Computed values

Formula  System  Functional  Remark  Result
Hf(NEtMe)4 adsorbed on Si0.5Ge0.5(100), with OH on each dimer's Si and H on its Ge, on alternate sides of the row  coverage 0.41 per nm², intact  rev-vdW-DF2//r2SCAN+rVV10  not checked against measurements; one random arrangement of the alloy; at best metastable, as a reacted form is lower in r2SCAN+rVV10  Ead (negative values indicate attraction to the surface) -0.89 eV
WO2 on Si-terminated tetragonal WSi2(112) at an initial Si adatom coverage of 16.9 × 10¹⁴ cm⁻²  lateral cell area: 1.24 nm²  RPBE//rev-vdW-DF2  the same calculation in rev-vdW-DF2 missed its lab check on clean surfaces; the surface itself rearranges; an adsorbed state may be short-lived; the layer has a lower arrangement that the search missed  adsorption energy, with more negative values meaning stronger binding -3.66 eV
CH4 adsorbed on InP(100)-(2×2), ending in P dimers with one H each  adsorbed as the whole molecule, 0.72 per square nanometre  ωB97M-V//r2SCAN+rVV10  not checked against measurements  Ead (negative values indicate attraction to the surface) -0.25 eV
SiH3CH3 adsorbed on Si-terminated CoSi2(111) precovered with 5.4 CH3 per nm²  1.12 nm² cell  rev-vdW-DF2  this method missed its lab check on clean surfaces; the surface itself rearranges  adsorption energy, with more negative values meaning stronger binding -0.33 eV; ΔΔE_ads vs. clean surface (positive = weaker binding) -0.05 eV
Co(acac)2 adsorbed on Co/Si-terminated CoSi(100) precovered with 5.1 CH3 per nm²  1.56 nm² cell, acac: acetylacetonate  optB88-vdW//rev-vdW-DF2  the same calculation in rev-vdW-DF2 missed its lab check on clean surfaces  adsorption energy, with more negative values meaning stronger binding -1.00 eV
SiMe2(NMe2)2 adsorbed on aminated monoclinic HfO2(001), with 3.8 bridging NH2 and 3.8 bridging OH per nm²  adsorbed as the whole molecule, 0.95 per square nanometre  HSE06-D3//r2SCAN+rVV10  not checked against measurements; the surface is metastable, as it has a lower form  Ead (negative values indicate attraction to the surface) -0.94 eV
AlH(N(CH3)2)2 adsorbed on Al/Cu-terminated θ-CuAl2(101)  -  RPBE//rev-vdW-DF2  the same calculation in rev-vdW-DF2 missed its lab check  adsorption energy, with more negative values meaning stronger binding -0.87 eV; formation energy relative to Al(s), CH4(g), NH3(g) and H2(g) 3.69 eV
atomic I adsorbed on Rh(111) precovered with 1.9 (EtCp) per nm²  1.57 nm² cell  rev-vdW-DF2  this method missed its lab check on clean surfaces  adsorption energy, with more negative values meaning stronger binding -3.29 eV